DFT results

Crystal & Case & Theory & Remark & Intrinsic activation energy of the surface step, from the adsorbed reactant [eV] \\
\hline
fragmentation of a C6 chain adsorbed on Ru(0001) into 2 surface-bound CCC species & chain-C6: a chain of bare carbon atoms & RPBE//rev-vdW-DF2 & - & 1.19 \\
reaction MoCp(CO)(NO)* → MoCp(CO)* + NO* on Mo(321) & - & RPBE//rev-vdW-DF2 & the barrier may be far too high, as the path may not begin at the reactant's lowest pose & 0.47 \\